At the AM05 level, SnGe2O6 [C222] (lattice parameters set to TiGe2O6 values) shows a calculated E_g^dir of 2.484 eV. At the PBE0@PBE level, CaAl2ZrO6 [P4/mmm] (lattice parameters set to PbAl2ZrO6 values) shows a calculated E_g^dir of 5.105 eV.